formula  space group  theory  ε2^inter(0.5 eV)  ε2^inter(0.75 eV)  ε2^inter(1 eV)  ε2^inter(1.25 eV)  ε2^inter(1.5 eV)  ε2^inter(2 eV)
Y6P5Se  C2/m  DFT (r2SCAN)  0.34  0.11  0.05  0.03  0.21  6.9